First-principles data

Compound & Symmetry & System & Method & Remark & Result \\
\hline
Ta$_{5}$Ni & Cmmm & - & PET-OMat-S (machine-learned potential) & - & volume per atom 17 A^3/atom \\
Ta$_{2}$PtAl$_{3}$ & P6$_{3}$/mmc & - & EAM (force field) & doubtful: it relaxed to a cell whose proportions differ from the given one's by over 8% & elastic tensor component C$_{44}$ 21.72 GPa; ν$_{VRH}$ 0.403; polycrystalline longitudinal elastic wave velocity v$_{l}$ 4.041 km s⁻¹; transverse elastic wave velocity in the polycrystal 1.627 km s⁻¹; Debye temperature from elastic constants 214.0 K \\
Ni$_{2}$AgCuIn$_{2}$ & P3m1 & - & MACE-MPA-0 (machine-learned potential) & - & lowest optical phonon frequency at Γ (imaginary shown as negative) 74.50 cm^-1 \\
Au$_{2}$Cu & I4/mmm & - & HSEsol+SOC & - & density of electronic states g(E) within roughly 0.2 eV on either side of the Fermi level 0.255 states/eV per atom; mean Fermi velocity ⟨v$_{F}$⟩ 11.86 10⁵ m/s \\
KAgCO$_{3}$ (potassium silver carbonate) & Pcca & neutral carbon vacancy, supercell of 24 atoms & EV93 & - & total spin moment m$_{s}$ of the cell 2 μ_B; largest atomic spin magnetic moment 0.938 μ_B \\
V (vanadium) & - & (111)-cut slab, slab thickness of about 8 Å & HISS & - & work function 4.1 eV \\
ZrTi$_{2}$N$_{3}$ & P-3m1 & neutral zirconium vacancy, supercell of 48 atoms & r²SCAN+rVV10 & - & density of electronic states g(E) within roughly 0.4 eV on either side of the Fermi level 0.362 states/eV per atom \\
Ca$_{3}$SbBr$_{3}$ & Pm-3m & neutral antisite bromine on the antimony sublattice, supercell of 28 atoms & GAM & doubtful & total spin moment m$_{s}$ of the cell 0.295 μ_B; largest atomic spin magnetic moment 0.010 μ_B \\
MnZnTi2O6 & #146 & In-for-Zn substitution, 1 in every 4 substituted & PBEsol+DMFT & - & largest long-lived d-shell local moment in the paramagnetic state 4.799 μ_B; max. d-shell μ$_{inst}$ 4.820 μ_B \\
La$_{12}$In$_{3}$Ga & P4/mmm & lanthanum-site hafnium (site 3 of 5), site fraction 1/24 & SG4 & - & density of electronic states g(E) within roughly 0.4 eV on either side of the Fermi level 1.208 states/eV per atom \\
AuGaS$_{2}$ & Cc & - & HSE & - & calculated E$_{g}$ 2.4 eV \\
Ta5Pt & C2/m & (100) surface, 9.6 Å film & MACE-MPA-0 (machine-learned potential) & - & surface energy per unit area 2.8 J/m² \\
BaCo2Si2 & I4/mmm & (101) surface, 11.1 Å film & DFT-LDA & - & calculated E$_{g}$ 0.0 eV \\
ZnIn2Se4 & P3m1 & - & mTASK & - & electron effective mass 0.15 m₀ \\
orthorhombic Pt$_{3}$Si & - & silicon-site aluminum, site fraction 1/8 & GGA-PBEsol & - & ΔE$_{sub}$ -0.5 eV \\
CaInN(100) slab & P4/nmm & t$_{film}$ = 10.9 Å & GGA-PBEsol & - & density of electronic states g(E) within roughly 0.2 eV on either side of the Fermi level 0.155 states/eV per atom \\
Y$_{2}$ZrAs$_{3}$(110) slab & I4/mmm & t$_{film}$ = 5.6 Å & r²SCAN+D3(BJ) & - & density of electronic states g(E) within roughly 0.2 eV on either side of the Fermi level 0.270 states/eV per atom \\
Ru$_{4}$Ni & Immm & - & vdW-DF-cx & - & calculated E$_{g}$ 0.0 eV \\
V$_{3}$Cr$_{5}$ & P4/mmm & - & GGA-PBEsol & - & lowest optical phonon frequency at Γ (imaginary shown as negative) 86.03 cm^-1 \\
K$_{3}$LaBr$_{6}$ & R-3 & potassium-site sodium (site 1 of 2), site fraction 1/12 & r²SCAN & - & ΔE$_{sub}$ 0.5 eV \\
In$_{3}$Al$_{4}$As$_{5}$Sb$_{2}$ & Cm & - & GGA-PBEsol & - & calculated energy of the lowest unoccupied state relative to the highest occupied state 0.200 eV \\
SrV3O8 & C2/m & (110) surface, 4.7 Å film & DFT-LDA & - & E$_{vac}$ − E$_{CBM}$ 5.7 eV \\
low-cristobalite aluminum phosphate(110) slab & - & t$_{film}$ = 10.2 Å & GGA-PBEsol & - & surface energy per unit area 0.9 J/m² \\
Sc$_{8}$PdCu$_{2}$ & C2/m & neutral copper vacancy, 33-atom cell, μ$_{i}$ = μ$_{i}$(pure element) & r²SCAN+D3(BJ)-ATM & - & defect formation energy 1.4 eV \\